r²SCAN run on Zr2MoFe3 in R-3m, Ti substituting for Zr, 1 in 12 finished: lattice parameter along the a axis = 5.075 angstrom, length of lattice vector c = 12.55 angstrom, ⟨d⟩ from the doped site to its 16 NNs = 2.993 angstrom, atomic volume change ΔΩ/Ω_0 = -0.868 %
BEEF-vdW run on Ag₂BiK₂Na₂Sb in Pm, No. 6 finished: cell volume per atom = 33.0 Å³ per atom
GGA-PBEsol run on Bi₂PdY₆ in P31m, No. 157, neutral yttrium monovacancy (V_Y) (11-fold site), 27-atom cell, from the pure elements finished: formation enthalpy = 1.85 eV
r2SCAN+rVV10 run on Co₃Fe₃Ni in I4mm, No. 107 (remark: doubtful: it includes the strain energy of another functional's geometry) finished: E_f = -0.03 eV per atom
EAM (force field) run on CoFeNi₂Pt₄(100) in I4/mmm, No. 139, 9.5 Å film finished: surface energy = 2.56 J m-2
PET-OMat-S (machine-learned potential) run on FeGe₃Ir₄La₂ in P-4m2, No. 115, neutral iridium-on-lanthanum antisite (Ir_La), 30-atom cell, from the pure elements (remark: not the ground state) finished: formation enthalpy = 4.97 eV
GGA-PBEsol run on potassium tetrafluoroargentate(III) in I4/mcm, No. 140, neutral silver monovacancy (V_Ag), 24-atom cell finished: total spin magnetic moment of the cell = 3 μB, largest local magnetic moment (spin contribution) = 0.582 μB
r²SCAN run on NbW₂(100) in Cmmm, No. 65, 9.5 Å film finished: density of electronic states g(E) within roughly 0.2 eV on either side of the Fermi level = 0.826 states/eV per atom
BEEF-vdW run on L12 GeNi₃, zinc substituting for germanium (Zn_Ge), 1 in 8 finished: substitutional energy = 0.68 eV
r2SCAN+SOC run on InS₄Se₄Ta₄(001) in F-43m, No. 216, 15.6 Å film finished: work function = 4.80 eV
GGA-PBEsol run on CuLa₃ in Pnma, No. 62, strontium substituting for lanthanum (Sr_La) (15-fold site), 1 in 24 finished: density of electronic states g(E) within roughly 0.4 eV on either side of the Fermi level = 1.309 states/eV per atom
rMS-RPBEl run on As2Te3, neutral As vacancy in a sheet, 35-atom cell, As-rich (remark: doubtful: it includes the strain energy of another functional's geometry) finished: formation enthalpy = 1.55 eV
r2SCAN+rVV10 run on chalcopyrite zinc germanium arsenide, niobium substituting for germanium (Nb_Ge), 1 in 10 finished: substitutional energy = 0.80 eV
HSE06 run on BiLaRb₂S₄ in P2/m, No. 10, neutral bismuth-on-lanthanum antisite (Bi_La), 32-atom cell finished: calculated largest eigenvalue gap in the neighborhood of the Fermi level = 2.527 eV, calculated HOMO-LUMO gap = 2.527 eV
HSE06 run on ScAlO3 perovskite in Pnma, Lu substituting for Sc, 1 in 8 finished: calculated largest eigenvalue gap in the neighborhood of the Fermi level = 6.559 eV, calculated HOMO-LUMO gap = 6.559 eV
PET-OMAD-S (machine-learned potential) run on AlGe₂In₂RhY₃ in Ama2, No. 40 finished: incompressibility = 84 GPa
GGA-PBEsol run on Ge₃Ru₄Ti in I4/mmm, No. 139, scandium substituting for titanium (Sc_Ti), 1 in 4 finished: substitutional energy = -0.01 eV
r²SCAN run on L12 NbRh₃, tin substituting for niobium (Sn_Nb), 25% Sn finished: lattice parameter along the a axis = 3.880 angstrom, ⟨d⟩ from the doped site to its 12 NNs = 2.777 angstrom, atomic volume change ΔΩ/Ω_0 = 1.102 %
r²SCAN run on MoTaV₈ in C2/m, No. 12 finished: density of electronic states g(E) within roughly 0.4 eV on either side of the Fermi level = 1.364 states/eV per atom, enthalpy of mixing ΔH_mix from the C2/m end members V₉Mo and Ta₉Mo = 19.97 meV atom⁻¹
GGA-PBEsol run on A15 IrV₃ in Pm-3n, No. 223, tin substituting for iridium (Sn_Ir), 1 in 8 finished: substitutional energy = 1.93 eV
r²SCAN run on In₂Rh₃Y₃ in P6₃/mcm, No. 193 finished: density of electronic states g(E) within roughly 0.4 eV on either side of the Fermi level = 0.609 states/eV per atom
HSE06 run on Y6AsN2S2 in C2/m, (110) surface, 15.9 Å film (remark: doubtful: it includes the strain energy of another functional's geometry) finished: surface energy = 1.05 J m-2
optB88-vdW run on Ge₂NY₄(001) in I4/mmm, No. 139, 15.1 Å film finished: density of electronic states g(E) within roughly 0.2 eV on either side of the Fermi level = 0.640 states/eV per atom
MVS run on SrRh2Zn2 in I4/mmm finished: density of electronic states g(E) within roughly 0.2 eV on either side of the Fermi level = 0.402 states/eV per atom
HSE06 run on LaO₉Ta₃ in Pnma, No. 62, neutral oxygen monovacancy (V_O) (site 4 of 6), 52-atom cell, from the pure elements (remark: doubtful: it includes the strain energy of another functional's geometry) finished: formation enthalpy = 5.46 eV
r²SCAN run on Si10C9Br in Cm, far pair finished: minimum distance between the two bromine atoms = 5.535 angstrom
rev-vdW-DF2 run on Mn₂Ni₉Pt in Cmmm, No. 65, neutral nickel monovacancy (V_Ni) (site 3 of 4), 24-atom cell, from the pure elements (remark: doubtful: it includes the strain energy of another functional's geometry) finished: formation enthalpy = 1.78 eV
GGA-PBEsol run on Ga₂O₇Ti₂ in P2₁/c, No. 14 finished: lowest optical-branch frequency at the BZ center (negative for an imaginary mode) = 23.19 cm^-1
r2SCAN+rVV10 run on AgCoH₆K₂ in P-3m1, No. 164, neutral silver-on-potassium antisite (Ag_K), 30-atom cell, from the pure elements (remark: doubtful: it includes the strain energy of another functional's geometry) finished: formation enthalpy = 2.30 eV
HSE12 run on B₄ScV(11-20) in P6/mmm, No. 191, 7.6 Å film finished: work function = 4.51 eV
r²SCAN run on AlGa₂LaMg(100) in I-4m2, No. 119, 6.5 Å film finished: mean nearest-neighbour distance = 2.733 angstrom, film thickness measured between the outermost atomic centers = 4.707 angstrom, minimum interatomic distance = 2.523 angstrom
HSE06 run on AlAu₂MgZn(11-20) in P3m1, No. 156, 8.9 Å film finished: calculated energy band gap = 0.00 eV